Simulation summary

[GW (G₀W₀@PBE)] WSeTe (space group P63mc, No. 186), -1.5% biaxial strain in the (0001) plane: computed bandgap energy = 1.03 eV
[rev-vdW-DF2] MnTaS4 (space group P-6m2, No. 187), at 0.5 GPa: computed bandgap energy = 0.00 eV
[DFT-PBEsol] SrMnOTe (space group Cmcm, No. 63): computed bandgap energy = 0.00 eV
[HSEsol] CuGaS2 (space group Amm2, No. 38): computed bandgap energy = 0.26 eV [experimental value: CuGaS2 (phase not stated): band gap 2.4 eV (approximate)]
[DFT-r2SCAN] CdBr2, sheet: computed bandgap energy = 3.97 eV
[HSE06@PBE] PbB2GeO6 (space group R-3, No. 148), +1.5% biaxial strain in the (0001) plane: computed bandgap energy = 5.00 eV
[PBE0@PBE] Sn2S3Se (space group P3m1, No. 156), -0.5% biaxial strain in the (0001) plane: computed bandgap energy = 1.95 eV
[DFT-PBEsol] Ga7AlN8 (space group P3m1), +2% biaxial strain in the (0001) plane, other dimensions held: computed bandgap energy = 1.84 eV
[B3LYP] SiO2 (space group Fd-3m): computed bandgap energy = 7.33 eV [experimental value: SiO2 (phase not stated): band gap 9.0 eV (indirect)]
[DFT-r2SCAN] cubic perovskite CsCdF3 (space group Pm-3m), +3.6% uniaxial strain along [001], other dimensions held: computed bandgap energy = 3.93 eV
[HSE06@PBE] CdZnSnO4 (space group Imma, No. 74): computed bandgap energy = 2.06 eV
[DFT-PBE] zinc-blende SnGe: computed bandgap energy = 0.00 eV
[DFT-r2SCAN] C14 Laves phase TiFe2, -0.8% biaxial strain in the (0001) plane (remark: doubtful): computed bandgap energy = 0.00 eV
[DFT-PBEsol] Ta2NbAl9 (space group Fmmm, No. 69): computed bandgap energy = 0.00 eV
[DFT-PBE] HfSiC2 (space group R3m, No. 160): computed bandgap energy = 1.24 eV
[HSE06@PBE] In2Al3P5 (space group Imm2), -1% biaxial strain in the (100) plane: computed bandgap energy = 1.94 eV